Simulation summary

At the r2SCAN+rVV10 level, hexafluoroacetylacetone in its enol form on the clean tantalum (110) surface (coverage 0.81 per nm², intact) shows an adsorbate charge state from Bader charge analysis (net charge, electron gain negative) of -2.21 e and a Δφ upon adsorption of -0.17 eV.

According to RPBE on rescaled r2SCAN geometries, Br trapped at a vacancy of Si in RuSi [Pm-3m] (Br next to 8 Ru and 6 Si, including the vacancy's formation, Br taken from Br2 gas, removed Si referred to the pure element) (remark: not checked against measurements) has a solution energy without ZPE correction of 5.15 eV and a zero-point-corrected dissolution energy (zero-point term from r²SCAN) of 5.17 eV.

At the ωB97X-D3(BJ) level, the transition state of the gas-phase ligand exchange Mo(CH2CHCH2)Cp(CO)2 + BCl3 → MoCpCl(CO)2 + BCl2CH2CHCH2 (singlet path, step 1 of 2) shows a r(B–C) for the bond made in the reaction of 1.62 Å and a Mayer bond order (MBO) of the B–C bond created during the reaction of 0.99.

According to r2SCAN molecular dynamics, the recoil ejection of SiH3 from the surface of H-capped Si(110) (one H per top Si) after extra H uptake of 9.6 per nm² (kick along the outward normal to the group SiH3 as a whole, which has 1 Si-Si bond to the surface and whose Si lies 2.44 Å below the highest atom, 1.25 nm² cell at 0 K, one trajectory after a recoil of 8.292 eV) has a force pulling the SiH3 fragment back toward the surface at 53.9 fs of 1.07 eV/Å, a force pulling the SiH3 fragment back toward the surface at 62.84 fs of 1.40 eV/Å, a force pulling the SiH3 fragment back toward the surface at 71.94 fs of 1.56 eV/Å, a force pulling the SiH3 fragment back toward the surface at 82.04 fs of 1.56 eV/Å, a force pulling the SiH3 fragment back toward the surface at 92.64 fs of 1.07 eV/Å and a force pulling the SiH3 fragment back toward the surface at 104.45 fs of 0.89 eV/Å.